DFT results

| Formula | Symmetry | System | Method | Remark | Calculated E_gap [eV] | measured |
|---|---|---|---|---|---|---|
| rhombohedral aluminum carbide | R-3m, rhombohedral | +1% uniaxial strain along [11-20] | GW (G₀W₀@HSE06) | - | 2.15 | unstrained Al4C3 (R-3m): band gap = 2.0 eV (approximate value) |
| monoclinic SnZrHfS6 | Cm, monoclinic | +2% biaxial strain in the (001) plane, other dimensions held | rVV10 | - | 0.45 | - |
| orthorhombic GaZnAg2 | Cmmm, orthorhombic | - | HSE06 hybrid DFT | doubtful: it relaxed to a cell whose proportions differ from the given one's by over 8% | 0.00 | - |
| MgCu2SnSe3Te | Cm | - | HSEsol+SOC | - | 0.85 | - |